First-principles data

| compound | symmetry | case | functional | remark | result | experimental value |
|---|---|---|---|---|---|---|
| Ti2PtNiAl2 | P-6m2 | - | EAM (force field) | - | lowest optical phonon at the zone centre (negative if imaginary) -37.52 cm⁻¹ | - |
| Sr5Ge3 | I4/mcm | As substituting for Ge (9-fold site), 1 in 12 | r2SCAN meta-GGA | - | lattice constant a 8.140 Å; lattice constant c 15.79 Å; mean distance from the doped site to its nearest neighbour 2.598 Å; change in volume per atom -0.478 % | - |
| ZrIrPt2 | P4/mmm | v_Zr⁰ center, 32-site supercell | HSE06 hybrid DFT | - | density of states within about 0.4 eV of the Fermi level 0.503 states/eV per atom | - |
| sellaite (MgF2) | - | (100) facet, d_slab = 13.9 Å | DFT-LDA | - | surface energy 1.10 J/m² | - |
| Sc4Hf3ZrIr4Co4 | P-43m | - | DFT (PBEsol) | - | volume 15.9 Å³ per atom | - |
| MgRh2 | - | (10-10) surface slab, ~13 Å thick, outermost Mg replaced by Al | DFT (PBEsol) | - | mean distance to the nearest neighbour 2.596 Å; height between the outermost atoms 11.92 Å; distance from a replaced site to the nearest atom of the rest of the film 2.632 Å | - |
| Ag7Cu | P-1 | v_Ag⁰ center (site 4 of 4), Cu-rich case, periodic cell with 24 atoms | DFT (PBEsol) | - | defect formation energy 1.07 eV | - |
| Al2PBi | I-42d | - | DFT (PBEsol) | doubtful | mean electronic relative permittivity 12.66; long-wavelength refractive index (mean over directions) 3.558 | - |
| CsK3Na4Se2Te2 | I4mm | - | PET-OMat-S (machine-learned potential) | - | volume 34.2 Å³ per atom | - |
| AlGa3S6 | Cm | - | r2SCAN meta-GGA | - | hole mass (harmonic mean over directions) 0.718 m_e; shear modulus (Hill average) 21.81 GPa; Young's modulus (Hill average) 53.91 GPa; energy of mixing from Ga2S3 and Al2S3 in the I41md structure 1.688 meV/atom; Poisson's ratio (Hill average) 0.236; longitudinal speed of sound in a polycrystal 4.639 km/s | - |
| RuB2 | - | (100) film, about 10 Å thick | r2SCAN+rVV10 | - | density of states within about 0.2 eV of the Fermi level 0.260 states/eV per atom | - |
| α-PbO2-type GeO2 | Pbcn | Na substituting for Ge, 1 in 16 | r2SCAN+D3(BJ)-ATM | - | calculated widest gap near the Fermi level 1.963 eV; calculated gap between filled and empty levels 0.225 eV | undoped GeO2 (rutile, P42/mnm): band gap = 4.68 eV |
| alpha-NiMoO4 | C2/m | Al substituting for Ni (site 1 of 2), 1 in 4 | r2SCAN+rVV10 | - | calculated widest gap near the Fermi level 1.827 eV; calculated gap between filled and empty levels 0.000 eV | undoped NiMoO4 (C2/m): optical gap = 2.81 eV (powder, UV-Vis diffuse reflectance) |
| Sr5Ga2 | C2/c | - | HSE06 hybrid DFT | - | calculated band gap 0.00 eV | - |
| Sc3HfC2S2 | P3m1 | Hf_S⁰ center (next to 3 Hf and 3 Sc), 32-site supercell | r2SCAN meta-GGA | - | density of states within about 0.4 eV of the Fermi level 0.280 states/eV per atom | - |
| Mn4AuC2As | P-6m2 | (11-20) surface, 7.4 Å film | r2SCAN+rVV10 | doubtful: it includes the strain energy of another functional's geometry | surface energy 1.79 J/m² | - |
| Nb3V4Sn2 | P-3m1 | Sn_Nb⁰ center (next to 6 Sn and 8 V), 36-atom cell, μ_i = μ_i(pure element) | DFT (PBEsol) | - | defect formation energy 0.01 eV | - |
| antiperovskite Ti3InN | - | Si_Ti center, on 1 of 24 sublattice sites | optPBE-vdW | doubtful: the moment doesn't fit the electron count, so bands are partly filled on this k-mesh | net spin moment of the cell 3.071 μB; largest spin moment on one atom 0.180 μB | - |
| IrCo2Pt (100) surface | P4/nmm | d_slab = 5.6 Å | HSE06 hybrid DFT | - | calculated band gap 0.00 eV | - |
| Ba4SiGe7 | R3 | - | r2SCAN meta-GGA | - | volume 27.5 Å³ per atom | - |
| SrAuP | Pmmm | - | HSE06 hybrid DFT | doubtful: it includes the strain energy of another functional's geometry | energy of formation -0.85 eV per atom | - |
| InAl3N2P2 | P3m1 | Ga substituting for Al (site 2 of 3), 1 in 12 | HSE06 hybrid DFT | - | density of states within about 0.4 eV of the Fermi level 0.062 states/eV per atom | - |
| Y8C3NS4 | R-3m | v_S⁰ center (site 1 of 2), 32-atom cell, μ_i = μ_i(pure element) | SOGGA | doubtful: it includes the strain energy of another functional's geometry | defect formation energy 4.75 eV | - |
| W6Mo | Fmmm | - | EAM (force field) | - | volume 15.8 Å³ per atom | - |
| Ba2Cd (110) surface | I4/mmm | d_slab = 11.9 Å | r2SCAN+SOC | - | surface energy 0.39 J/m² | - |
| Ir7Rh3 (010) surface | C2/m | d_slab = 7.6 Å | HSE06 hybrid DFT | - | work function 5.61 eV | - |
| BaCaPt2Ga2 | P-3m1 | neutral Ca-on-Ga antisite, 24-atom cell | HSE03 | - | density of states within about 0.4 eV of the Fermi level 0.522 states/eV per atom | - |
| LiCaGaN2 (010) surface | P2_1/c | d_slab = 10.3 Å | DFT (PBEsol) | - | surface energy 1.40 J/m² | - |
| Ta4Ir5Zn | P4/mmm | Ir_Ta⁰ center (site 2 of 2), 40-site supercell | BEEF-vdW | - | density of states within about 0.4 eV of the Fermi level 0.686 states/eV per atom | - |
| CaMgP2Se6 | R3 | two-dimensional (2D) nanosheet, thickness of 4 layers | vdW-DF-cx | - | electron affinity 3.84 eV | - |
| Nb6PtGa (100) surface | I4/mmm | d_slab = 4.8 Å | HSE12s | - | work function 4.52 eV | - |
| VMnCoSi | F-43m | - | DFT (PBEsol) | - | volume 10.9 Å³ per atom | - |